PtOCp adsorbed on Pt(111) was studied in rev-vdW-DF2 (remark: an adsorbate's ring lies on the surface, and has nearly left its metal), where its nearest-neighbor distance from adsorbate Pt to surface Pt equals 2.56 angstrom, its d_min(C–Pt), adsorbate C to surface Pt equals 2.10 angstrom, its d_min(O–Pt), adsorbate O to surface Pt equals 2.00 angstrom, its longest C–C bond in the adsorbed species equals 1.50 angstrom, its Pt-C bond length of the adsorbed species equals 2.08 angstrom and its Pt-O bond length of the adsorbed species equals 1.93 angstrom.